Computed values

Task: estimate the DFT (PBEsol) result for AlCd3ScO6 (space group #160) (P = 16 GPa).
Answer: lowest zone-center optical phonon frequency (negative if imaginary) -46.28 cm^-1